Compound, Space group, Case, Functional, Li vacancy migration barrier from a machine-learned potential [eV], ML-potential V_Li diffusion barrier E_mig for transport in all three directions [eV]
Li2(BF4)F, C2/m, "ion: Li, by: vacancy", the learned potential PET-MAD (on structures that the potential relaxed and DFT didn't), 0.38, 0.85